HSE predicts that a Be–Sc defect pair (Be(Al)–Sc(Al)) in wurtzite aluminium nitride (charge 0, spin 1/2, about C1 symmetry, nucleus: N with 3 Al at 1.88 to 1.89 Å, with the most spin) has a net p-electron spin within the atom's projector augmented-wave sphere of 0.491 electrons. HSE gives a S–S defect pair (S(O)–S(O)) in monoclinic hafnium(IV) oxide (P2_1/c, No. 14) (charge -1, spin 1/2, on the O site with 3 Hf at a mean 2.08 Å and the O site with 3 Hf at a mean 2.08 Å, about C1 symmetry, nucleus: O with 3 Hf at 2.00 to 2.13 Å, 3.28 Å from the atom with the most spin) a net p-electron spin within the atom's projector augmented-wave sphere of 0.018 electrons. HSE predicts that a P–Ti defect pair (P(Si)–Ti(Hf)) in hafnium(IV) silicate (I4_1/amd, No. 141) (charge -1, spin 1, about Cs symmetry, nucleus: O with 1 P at 1.51 Å and 1 Hf at 2.13 Å, 2.73 Å from the atom with the most spin) has a net p-electron spin within the atom's projector augmented-wave sphere of 0.007 electrons.